Calculated properties

## Ti3C2Si MAX phase, uniaxially strained by +0.5% along [1-100]
r2SCAN meta-GGA results
DOS near EF (about ±0.4 eV): 0.302 states/eV per atom
strain energy: 0.293 meV atom⁻¹
uniaxial tensile stress (negative in compression): 1.694 GPa

## Pd8In3Sn (space group P-6m2), at 8 GPa
DFT (PBE) results
DOS near EF (about ±0.4 eV): 0.376 states/eV per atom

## NbWO4 (space group P21/c), at 4 GPa
r2SCAN meta-GGA results
DOS near EF (about ±0.4 eV): 0.890 states/eV per atom

## MnOTe (space group Imm2, orthorhombic), -1% isotropic strain within the (001) plane
DFT (PBE) results
DOS near EF (about ±0.4 eV): 0.372 states/eV per atom
maximum site-projected spin moment: 3.148 μ_B

## vanadium tungsten titanium oxide V2WTiO8 (space group Pm, monoclinic)
DFT-LDA results
DOS near EF (about ±0.4 eV): 0.426 states/eV per atom
spin polarization around the Fermi energy: 58.57 %
maximum site-projected spin moment: 1.475 μ_B

## gold (Au)
DFT (PBE) results
DOS near EF (about ±0.4 eV): 0.282 states/eV per atom

## InB5N4As2 (space group Cm, monoclinic), fixed InB5N4P2 cell
rev-vdW-DF2 results
DOS near EF (about ±0.4 eV): 0.247 states/eV per atom

## intermetallic MnFe2PtCo8 (space group Pmm2, orthorhombic)
r2SCAN meta-GGA results
DOS near EF (about ±0.4 eV): 0.729 states/eV per atom
spin polarization around the Fermi energy: -55.50 %
maximum site-projected spin moment: 3.232 μ_B